Computed values

formula; symmetry; case; theory; remark; result
cubic MnRhPtAl; F-43m; -; r²SCAN; -; magnetization M 1.24 μ_B/atom
orthorhombic CdGaNO; Pca2_1; (100) facet, film thickness 11.6 Å; r²SCAN; -; surface energy σ 1.29 J m-2
tetragonal NaTaN2; I-42d; (110) facet, film thickness 11.3 Å; HISS; doubtful: it includes the strain energy of another functional's geometry; surface energy σ 2.07 J m-2
monoclinic YP5; P2_1/m; Ca_{Y}, 1 in every 6 substituted; HSE; -; ΔE_sub 1.89 eV
tetragonal PdAu3Cu4Sn4; I4mm; -; GGA-PBEsol; doubtful; electronic density of states near the Fermi level (within about 0.4 eV) 0.330 states/eV per atom
tetragonal Ag2PO4; I4/mmm; neutral V_{O}, supercell size: 28 atoms, reference: pure elements; mBEEF; doubtful: it includes the strain energy of another functional's geometry; ΔEf 2.34 eV
monoclinic Sn4S3Se4Te; Pm; neutral S_{Se} (site 2 of 4), simulation box of 24 atoms; rVV10; -; electronic density of states near the Fermi level (within about 0.4 eV) 0.176 states/eV per atom
EuPt2; Fd-3m; Ir substituting for Pt, 1 in 16; r²SCAN; doubtful; electronic density of states near the Fermi level (within about 0.4 eV) 2.336 states/eV per atom